Formula, System, Theory, Remark, Nuclear quadrupole interaction constant C_Q(¹¹⁵In) [MHz]
amorphous In-Zn oxide (In:Zn = 5:1), "In atom (bonded to 5 O; to 6 O without the defect; 2.27 Å from the defect) at an O vacancy (charge +2; the missing O was bonded to 3 In; nearest metals In at 2.3 Å, In at 2.5 Å, In at 3.0 Å, In at 3.6 Å and In at 3.7 Å)", HSE06 on r2SCAN geometries, "such values missed their lab check, which had only other elements; a learned potential made the glass; includes a lasting rearrangement of the glass", 309